Simulation summary

With HSE06 on r²SCAN geometries, we obtain for an H atom (neighbours Ga at 1.64 Å (which has 3 O), Ga at 1.84 Å (3 O); nearest O at 2.65 and 2.74 Å) at an O vacancy holding one H (charge 0; as H on metal; the missing O was bonded to 2 Ga and 1 Zn; nearest metals Ga at 1.8 Å, Ga at 1.8 Å, In at 3.0 Å, Zn at 3.1 Å and Zn at 4.0 Å) in a-InGaZnO4 (low density, 5.24 g/cc) (remark: not checked against measurements; a learned potential made the glass; this form is never the stable one in HSE06) an isotropic hyperfine coupling a_iso(¹H) of 23.6 MHz, a principal ¹H hyperfine coupling constant of least magnitude of 20.5 MHz, a middle eigenvalue of the ¹H hyperfine matrix (ordered by magnitude) of 21.6 MHz and a principal value of A(¹H) with the largest magnitude of 28.8 MHz.